DFT results

We ran DFT (PBEsol) on Cl diffusion along the Σ9 (114)[1-10] symmetric tilt grain boundary in bcc Mo (remark: the same calculation in r2SCAN missed its lab check) and found that its migration barrier of the pair of substitutional Cl and a vacancy on Mo sites (along [1-10]) is 1.28 eV, its migration barrier of the pair of substitutional Cl and a vacancy on Mo sites (along [22-1]) is 1.52 eV, its migration barrier of the Cl interstitial or interstitialcy (along [1-10]) is 1.23 eV and its migration barrier of the Cl interstitial or interstitialcy (along [22-1]) is 3.24 eV.